Simulation summary

Compound & Space group & System & Theory & Remark & Result \\
\hline
tetragonal (P42/nmc) HfO2 with Ca on 3.12% of the cation sites and compensating vacancies on 1.56% of the O sites & - & clamped to the polar phase's (001) plane at -1% biaxial strain, in its own lowest orientation, one quasi-random Hf31CaO63 cell & HSE06 on r2SCAN+rVV10 geometries & not checked against measurements & highest occupied energy level vs. that of the ferroelectric Pca2_1 film, aligned on the anions -0.03 eV; CBO with respect to the polar Pca21 film, aligned at the anions 0.55 eV \\
Ru at the Mo(110)/β-Si$_3$N$_4$(0001) coincidence interface & - & one impurity atom per 1.05 nm², near-coincidence match of 15:2 surface cells, in-plane rotation 19.5°, misfit accommodated by straining Si$_3$N$_4$ 3.6% and 1.5% & r²SCAN & not checked against measurements; an idealized interface, with no sites tried inside the Si3N4 & lowest segregation energy, referenced to a substitutional site in bulk Mo (negative values favour segregation) -1.38 eV \\
amorphous InGaZnO4 of low density (4.75 g/cm³) & - & O atom (bonded to 1 Ga and 2 Zn; 2.88 Å from the defect) at an O vacancy holding one H (charge +1; as H on metal; the missing O was bonded to 2 In and 1 Ga; nearest metals Ga at 1.7 Å, In at 2.0 Å, In at 2.4 Å, Ga at 3.3 Å and Zn at 3.8 Å) & r²SCAN & not checked against measurements; a learned potential made the glass; without the cell's charged background, about 0.2 eV higher per unit of positive charge; with the core hole its sign may differ & initial-state chemical shift of the O 1s binding energy from its mean in the defect-free film 0.15 eV; defect-induced initial-state shift in the O 1s binding energy of the same atom 0.32 eV \\
clean (110) facet of Mo & - & reaction MoCl5 → MoCl5* (between the inhibitors) at a full inhibitor layer of butylamine (bound by BuNH2 → C4H10N* + ½ H2; 5.9 per nm²), less one molecule per cell,, 1.54 nm² supercell & optB88-vdW//r2SCAN+rVV10 & not checked against measurements; the top may be a constrained point on the way into the layer & TS energy relative to separated reactants -1.10 eV \\
the gas-phase reaction V(NMe2)4 → VH(NMe2)3 + MeN=CH2 & - & - & PBE0-D3(BJ) & not checked against measurements & ΔH(298 K) of reaction 203.1 kJ mol⁻¹; reaction entropy change at 298 K, 1 bar 191 J/(mol K) \\
freestanding HfO$_2$ membrane with (100) faces and 6 cation layers, derived from the polar oIII polymorph (Pca2_1) & - & polar axis c, 1×2 cell, bare, doped with 1 Ti for Hf per 51 Å² cell, dopants in the outermost cation layer & r2SCAN+rVV10 & not checked against measurements & E$_{sol}$ vs. TiO$_2$ (rutile, consumed) and HfO$_2$ (monoclinic, released) -0.668 eV per Ti; vacuum-level offset of the doped film minus that of the undoped film (dopant-side face relative to the opposite face) 0.82 eV \\
dissociative attachment process e + BHFCl → F + BHCl⁻ in the gas phase & - & - & r2SCAN-D4//ωB97X-D3(BJ) & not checked against measurements & thermochemical threshold E$_{th}$(0 K) 6.62 eV \\
SiMe3(NHSiMe3) adsorbed on bare Ir(111) & - & coverage 0.98 per nm², intact & r2SCAN+rVV10 & at best metastable, as a reacted form is lower in r2SCAN+rVV10 & net Bader charge of the adsorbate 0.05 e; Δφ upon adsorption -0.76 eV \\
monoclinic HfO$_2$ & P2$_1$/c & arsenic-on-oxygen substitution, charge +2, spin 1/2, on the O site with 3 Hf at a mean 2.08 Å, about C1 symmetry, nucleus: Hf with 6 O at 2.04 to 2.19 Å and 1 As at 2.56 Å, 2.56 Å from the atom with the most spin & r2SCAN on HSE06 geometries & this charge is never the stable one & net spin within the atom's Voronoi cell 0.052 electrons \\
gaseous TiH2F & - & name: fluorodihydridotitanium & ωB97M-V without VV10//ωB97X-D3(BJ) & an electronic state is unsure & μ 0.21 D \\
deprotonation of [TiO(HPO$_4$)(H$_2$O)$_4$] to [Ti(HPO$_4$)(OH)$_3$(H$_2$O)$_2$]⁻ and H⁺ in aqueous solution & - & ligand, in any protonation state: phosphate & LC-ωPBE-D3(BJ)/SMD//B3LYP-D4 with no outer waters and a literature proton hydration energy & the same calculation in ωB97M-V/SMD missed its lab check; the method's mean absolute error on like measurements is 4.1 log units & negative base-10 logarithm of the acid dissociation constant at 25 °C 2.4 \\
one Ir atom on free-standing monolayer h-BN with a 21.8° tilt boundary of pentagons and heptagons, with B-B bonds & - & where it lands from above, in a periodic sheet of 96 atoms & r2SCAN+rVV10 & the cell has a second, opposite boundary & E$_{HOMO}$ vs. vacuum level on the side with the atom -5.14 eV; lowest unoccupied eigenvalue aligned to the electrostatic vacuum potential on the atom's side -3.59 eV \\
clean (0001) facet of Ru & - & reaction RuCpEt(CO)2 → C9H9O2Ru* + H* (by C-H scission; RuCpEt(CO)2 = dicarbonyl(cyclopentadienyl)(ethyl)ruthenium), surface cell area 1.01 nm², p = 10 Pa & transition-state theory on r2SCAN+rVV10 & this method missed its lab check on sticking probabilities; a lower path may exist; with estimated vibrations & Arrhenius activation energy for reaction from the adsorbed state (250 °C) 0.06 eV; log10 of the first-order pre-exponential factor for reaction of the adsorbed species in s⁻¹ at 250 °C 12.9; log k (base 10, k in s⁻¹) for the surface reaction from the adsorbed state at 250 °C 12.4; log10 of the reverse rate constant in s⁻¹ at 250 °C 6.6; log10 of the fraction of impinging molecules that react at 250 °C 0.0 \\
monoclinic (P21/c) Hf0.5Zr0.5O2 with Ge on 6.25% of the cation sites & - & stress-free, one quasi-random Hf15Zr15Ge2O64 cell & LDA & not checked against measurements & ε$_∞$ (mean) 5.11 \\
gas-phase electron-impact dissociative ionization e + VOF$_3$ → VOF$_2$⁺ + F + 2e & - & - & PBE0-D3(BJ)//ωB97X-D3(BJ) & not checked against measurements & thermochemical threshold E$_{th}$(0 K) 15.21 eV \\
Al & Fm$\bar{3}$m & substitutional Co solute on the Al site at a coherent (111) twin boundary & r²SCAN & this method missed its lab check & change in fault energy per 1% of sites, estimated for a dilute random solid solution 5.9 mJ/m² \\
MoSi$_2$ & - & [1$\bar{1}$1] step on the (110) surface, C11b structure, unreconstructed, one layer high, from the vicinal (4 3 -1) surface with terraces 13.7 Å wide, lowest-energy edge termination in PBEsol at midway chemical potentials, whose least coordinated atom is Si with 5 neighbours, stoichiometric, for the Mo atom with 7 neighbours within 3.13 Å & PBEsol & - & outward relaxation perpendicular to the vicinal surface relative to the bulk-terminated position -0.11 Å; average bond length change relative to bulk -2.2 %; occupied d-band center relative to the Fermi level -2.28 eV \\
near-interface O vacancy in Si$_4$O$_5$N$_2$/Si(001) & - & z = 4.3 Å into a-Si$_4$O$_5$N$_2$ (z = 0 at interface 1), bonding neighbors: 2 Si & HISS & one site in one model; the same calculation in HSE06 missed its lab check & effective Hubbard correlation energy U of the defect at charge +1 -2.08 eV \\
H–Si(100)(2×1) with one Si–H bond per dimer atom & - & band of the bend of SiH bonded to three Si (4 modes per cell) at the reacting site before the step Si-H* + HfCp(NMe2)3 → Si-Hf(C5H5)(NMe2)2* + HNMe2, cell area 1.2 nm² & PBEsol & not checked against measurements & infrared intensity per cell for polarization perpendicular to the surface 0.3 km/mol \\
the Al adatom on Al-terminated D022 Al3Hf(101) & - & ideal cut, lowest-energy termination & PBEsol + transition-state theory with r2SCAN vibrations & the same calculation in r2SCAN missed its lab check on pure metals' adatoms & log10 of the defect diffusion coefficient along [010] in cm²/s at 300 °C -3.5; log10 of the surface mass-transport diffusivity δD (cm³/s) at 100 °C along [010], stoichiometric crystal -24.3; log10 of the surface mass-transport diffusivity δD (cm³/s) at 300 °C along [010], stoichiometric crystal -19.0; log10 of the surface mass-transport diffusivity δD (cm³/s) at 400 °C along [010], stoichiometric crystal -17.5 \\
clean Ta-terminated θ-TaN(0001) surface with an adsorbed Co_6 cluster & - & most stable cluster geometry obtained, surface reaction not included & PBEsol & the same calculation in r2SCAN+rVV10 missed its lab check; the program warned about an electronic state & adatom detachment energy (one atom, final state an isolated adatom) 0.45 eV \\
a-InZnO (In:Zn = 1:3) & - & Zn atom (bonded to 4 O; 2.57 Å from the defect) at an O vacancy holding one H (charge +1; as H on metal; the missing O was bonded to 1 In and 3 Zn; nearest metals Zn at 1.7 Å, In at 2.1 Å, Zn at 2.2 Å, Zn at 2.5 Å and Zn at 3.1 Å) & HSE06 on r2SCAN geometries & such values missed their lab check; a learned potential made the glass; the sign means little, as η is near 1 & ⁶⁷Zn quadrupolar coupling constant C_Q 19.2 MHz \\
second transition state in the aqueous cleavage of the Si-N bond of Si(NH2)(OH)2-N(SiH3)2 (a cluster model of silicon nitride) by F⁻ & - & 3 further explicit waters, etchant at 1 mol/L, associative path; at this point: Si-N breaks & B3LYP-D4/C-PCM & - & Si–N_LG distance (LG: leaving group) 2.466 Å; abs(ν$_{imag}$) 162 cm-1 \\
InNbS$_2$ & P$\bar{6}$m2 & cell and coordinates from the r²SCAN meta-GGA & r2SCAN + spin-orbit coupling & - & resistivity–mean free path product for transport along a, constant-λ approximation 22.2 ×10⁻¹⁶ Ω m²; ρ₀λ product along c (constant mean free path approximation) 38.2 ×10⁻¹⁶ Ω m²; ρλ (constant λ, from direction-averaged σ) 25.8 ×10⁻¹⁶ Ω m² \\
an isolated pair of neutral Cr and Ba atoms & - & lowest electronic state found, the interaction energy over the bare nuclei's repulsion & scalar-relativistic r2SCAN & not checked against measurements & screening function at an interatomic distance of 1.3 Å 0.00296; screening function at an interatomic distance of 1.4 Å 0.00207; screening function at an interatomic distance of 1.5 Å 0.00144; screening function at an interatomic distance of 1.6 Å 0.000990; screening function at an interatomic distance of 1.8 Å 0.000475; screening function at an interatomic distance of 2 Å 0.000213 \\
monoclinic O$_2$Zr & P2$_1$/c & selenium-on-oxygen substitution, 4e Wyckoff site with mixed coordination by zirconium (3) and oxygen (1), ⟨d⟩ = 2.21 Å over all neighbours & DD-RSH-CAM & an unsure finite-size correction & (6+/4+) defect level above the top of the valence band 1.72 eV; (6+/4+) defect level below the bottom of the conduction band 4.57 eV \\
SiO$_2$/Si(110) (model 2) & - & Si atom (bonded to 4 Si at 2.35 to 2.44 Å; 1.0 Å into the Si from the interface) in a stack & HSE06 & one small model of the interface & silicon partial atomic charge (IAO scheme, ground state) -0.14 e \\
fluorinated β-Ga2O3(010), with 11.6 F per nm² & - & reaction Ga(OH)2* + F* + H2O(g) → Ga(OH)3* + HF(g) at a top Ga atom (originally bonded to 3 F and 2 O), 1.37 nm² cell & r2SCAN+rVV10 & not checked against measurements; a state may be metastable; the surface is metastable, as it has a lower form & reaction energy of the ligand's uptake 0.15 eV \\
bixbyite In$_2$O$_3$ & Ia$\bar{3}$ & chromium-on-indium substitution, charge 0, spin 3/2, on the In site with 6 O at a mean 2.18 Å, about S6 symmetry, nucleus: In with 6 O at 2.13 to 2.23 Å, 3.31 Å from the atom with the most spin, mean of 6 alike & DD-PBE0 on HSE06 geometries & - & e²Qq/h of ¹¹⁵In 123 MHz; net spin within the atom's Voronoi cell 0.005 electrons \\
H interstitial in an W(110)/amorphous HfO$_2$/W(110) stack & - & 1.6 Å from the outermost electrode layer at interface 1, areal density 8.8×10¹³ cm⁻² & r²SCAN & one site in one model; only its sign was checked against measurements & ΔΦ$_B$,n (> 0 when the effective work function increases) 0.02 eV \\
a-InGaO (In:Ga = 3:1) & - & O atom (bonded to 4 In; 3.16 Å from the defect) at an O vacancy holding one H (charge +1; as H on metal; the missing O was bonded to 2 In and 1 Ga; nearest metals Ga at 1.8 Å, In at 2.6 Å, In at 2.6 Å, Ga at 2.9 Å and In at 3.6 Å) & r²SCAN & not checked against measurements; a learned potential made the glass; without the cell's charged background, about 0.2 eV higher per unit of positive charge; with the core hole its sign may differ & initial-state chemical shift of the O 1s binding energy from its mean in the defect-free film 0.34 eV; defect-induced initial-state shift in the O 1s binding energy of the same atom 0.10 eV \\
bare AlN(10-10) & - & C atom (bonded to 3 H and O) of intact adsorbed MeOH, coverage 1.08 per nm² & r2SCAN ΔSCF on r2SCAN+rVV10 geometries & not checked against measurements; at best metastable, as a reacted form is lower & C 1s ΔBE vs. C bonded to 3 H and O in MeOH gas -0.22 eV; initial-state part of the C 1s shift (relative to C bonded to 3 H and O in gaseous MeOH) 1.46 eV; final-state (screening) part of the C 1s shift (relative to C bonded to 3 H and O in gaseous MeOH) -1.68 eV \\